Calculated properties

surface step AlH(CH3)2Cl* + Ir(CO)3* → Al(CH3)2Cl* + IrH(CO)3* on the Al/Ir-terminated (110) face of IrAl | harmonic transition-state theory on rev-vdW-DF2 (remark: this method missed its lab check on barriers) | 300 °C reverse rate constant per site at unit coverages, log10(k/s⁻¹) 7.6
monoclinic hafnium oxide, point defect Li_i, defect charge 0, electron spin 1/2, point symmetry ~C1 | DD-PBE0 on HSE06 geometries (remark: this charge is never the stable one) | spin population summed over all Hf atoms 0.63 electrons | spin population summed over all Li atoms 0.01 electrons | spin population summed over all O atoms 0.36 electrons
reaction MoF3Cl(g) → MoF3(g) + Cl(g) | PBE0-D3(BJ)//ωB97X-D3(BJ) (remark: not checked against measurements) | BDE(0 K) 3.32 eV
bixbyite indium oxide (Ia-3), point defect Mn_In, charge 0, spin 2, on the In site with 6 O at a mean 2.19 Å, about C2 symmetry, nucleus: In with 6 O at 2.13 to 2.25 Å, 3.31 Å from the atom with the most spin, mean of 2 alike | hybrid DFT (HSE06) (remark: the isotropic part lacks core polarization) | smallest-magnitude principal component of the indium-115 hyperfine interaction 21.6 MHz | A(¹¹⁵In) principal value (second largest in magnitude) 21.7 MHz | principal ¹¹⁵In hyperfine coupling constant of largest magnitude 24.7 MHz
copper dialuminide (I4/mcm), silicon diffusing by the vacancy mechanism, replacing aluminum, with an aluminum-site vacancy as its partner | DFT (r2SCAN) (remark: not checked against measurements) | solute–vacancy binding energy (positive = attractive) 0.10 eV
Zn adatom (single atom) on defect-free freestanding graphene | RPBE on r2SCAN+rVV10 geometries (remark: not checked against measurements) | activation energy for penetration of the sheet from the site where it lands 10.25 eV
CCHCHCHCH(C)O + O → CCHCCHCH(C)O + OH reaction with all species adsorbed on Ru(10-15) | optB88-vdW//rev-vdW-DF2 (remark: not checked against measurements) | surface reaction energy ΔE, each adsorbate in its own cell 0.84 eV
a-InGaZnO (In:Ga:Zn = 2:1:1), In atom (with a share of the trapped electrons; neighbours O at 2.11, 2.20, 2.23, 2.37 and 2.41 Å; nearest metal Ga at 2.87 Å; 1.83 Å from the defect) at an O vacancy (charge 0; the missing O was bonded to 1 In, 1 Ga and 1 Zn; nearest metals Ga at 1.4 Å, In at 1.8 Å, Zn at 2.0 Å, In at 3.6 Å and In at 3.8 Å) | r2SCAN ΔSCF (remark: not checked against measurements; a learned potential made the glass) | XPS chemical shift ΔEb of the In 3d level relative to its mean in the defect-free film -0.43 eV
elementary step Al(CH3)3* + * → Al(CH3)2* + CH3* on Mo(111) | rev-vdW-DF2 (remark: this method missed its lab check) | barrier height from the adsorbed reactant to the transition state 0.44 eV | Ea,app (from the gas-phase reactant) -2.66 eV
Al on Zr's site in a stack of orthorhombic Hf0.5Zr0.5O2 between TiN(111) electrodes with 5.6 more O per nm², 5.4 Å from the electrode's outer plane at interface 1, in the orthorhombic Hf0.5Zr0.5O2, at a site bonded to 7 O, 6.3×10¹³ per cm² | hybrid DFT (HSE06) (remark: one site in one model; run without spin) | equilibrium defect charge state at the electrode's Fermi level -1 e | change in the electrode's Bader electron count caused by the defect -0.42 | length of the shortest bond formed by the Al atom, with O 1.84 Å | Bader charge of the Al atom 2.58 e
gaseous 2-C5F8⁺, doublet, cation of: octafluoro-2-pentyne | ωB97X-D3(BJ) | lowest Hirshfeld spin population among the carbon atoms 0.00 | maximum Hirshfeld Nα − Nβ on one C atom 0.25
a-InGaZnO (In:Ga:Zn = 1:3:2), Ga atom (bonded to 5 O; 3.93 Å from the defect) at an O vacancy holding one H (charge +1; as H on metal; the missing O was bonded to 2 In, 1 Ga and 1 Zn; nearest metals Ga at 1.7 Å, In at 2.1 Å, In at 2.6 Å, Zn at 2.6 Å and Ga at 3.7 Å) | HSE06 on r2SCAN geometries (remark: such values missed their lab check; a learned potential made the glass) | ⁷¹Ga quadrupole coupling C_Q (eQV_zz/h) -14.6 MHz
the gas-phase ion-pair formation e⁻ + In(tBu)2 → In(tBu)⁻ + tBu⁺ + e⁻ | ωB97M-V//ωB97X-D3(BJ) (remark: not checked against measurements) | reaction threshold energy from thermochemistry at 0 K 7.07 eV
RhAl (Pm-3m), free-standing 1.55 nm diameter [111] nanowire, 74 atoms per repeat, as Al37Rh37 | PBEsol on rescaled r2SCAN geometries (remark: this method missed its lab check on elements' work functions) | workfunction ϕ 4.71 eV
CH3I on the (0001) surface of cobalt | optB88-vdW//rev-vdW-DF2 (remark: the same calculation in rev-vdW-DF2 missed its lab check) | adsorption energy, with more negative values meaning stronger binding -0.93 eV | E_f [CH4(g)/HI(g)/H2(g) reference] -0.30 eV
gas-phase ion-pair formation e⁻ + CuCl(CNMe) → Cu(CNMe)⁺ + Cl⁻ + e⁻, CNMe: methyl isocyanide | r2SCAN-D4//ωB97X-D3(BJ) (remark: not checked against measurements) | reaction threshold energy from thermochemistry at 0 K 7.55 eV